| compound | space group | functional | result |
|---|---|---|---|
| AgTi3Te6 | #148 | r2SCAN+rVV10 | number of 4d electrons per silver atom in filled states 9.8; occupied Ag 4d band centre relative to E_F -4.85 eV; number of 3d electrons per titanium atom in filled states 2.8; occupied Ti 3d band centre relative to E_F -2.37 eV; number of 5s electrons per tellurium atom in filled states 1.8; occupied Te 5s band centre relative to E_F -11.50 eV |
| AuSn2 | Pnnm | r2SCAN meta-GGA | number of 5d electrons per gold atom in filled states 9.5; occupied Au 5d band centre relative to E_F -5.37 eV; number of 5s electrons per tin atom in filled states 1.6; occupied Sn 5s band centre relative to E_F -7.06 eV; number of 5p electrons per tin atom in filled states 2.5; occupied Sn 5p band centre relative to E_F -2.98 eV |
| Ti6SiSb2 | P-62m | r2SCAN meta-GGA | number of 3d electrons per titanium atom in filled states 3.0; occupied Ti 3d band centre relative to E_F -1.74 eV; number of 3p electrons per silicon atom in filled states 3.2; occupied Si 3p band centre relative to E_F -3.34 eV; number of 5s electrons per antimony atom in filled states 1.5; occupied Sb 5s band centre relative to E_F -10.67 eV |
| CaLa2Pd4Sb3 | #115 | r2SCAN meta-GGA | number of 5d electrons per lanthanum atom in filled states 2.1; occupied La 5d band centre relative to E_F -2.28 eV; number of 4f electrons per lanthanum atom in filled states 0.2; occupied La 4f band centre relative to E_F -1.85 eV; number of 4d electrons per palladium atom in filled states 9.4; occupied Pd 4d band centre relative to E_F -3.23 eV |
| BaHf(BO3)2 | #167 | r2SCAN meta-GGA | number of 2p electrons per oxygen atom in filled states 5.0; mean energy of the filled oxygen 2p states measured from the valence band edge -2.71 eV |
| Ba3Sc2Sb4 | #12 | r2SCAN+rVV10 | number of 5p electrons per antimony atom in filled states 4.5; mean energy of the filled antimony 5p states measured from the valence band edge -2.05 eV |
| Cs8Au5I | #82 | r2SCAN meta-GGA | number of 5p electrons per cesium atom in filled states 6.0; occupied Cs 5p band centre relative to E_F -10.90 eV; number of 5d electrons per gold atom in filled states 9.9; occupied Au 5d band centre relative to E_F -4.29 eV; number of 5p electrons per iodine atom in filled states 5.7; occupied I 5p band centre relative to E_F -4.65 eV |
| Y3Ir2Cu | #62 | r2SCAN meta-GGA | number of 4d electrons per yttrium atom in filled states 2.0; occupied Y 4d band centre relative to E_F -2.49 eV; number of 5d electrons per iridium atom in filled states 8.2; occupied Ir 5d band centre relative to E_F -2.48 eV; number of 3d electrons per copper atom in filled states 9.7; occupied Cu 3d band centre relative to E_F -3.47 eV |